Calculated properties

[r²SCAN] SrZn2Ge2 (P4/nmm): nearest neighbours (Zn–Ge) = 2.48 Å, nearest neighbours (Sr–Ge) = 3.32 Å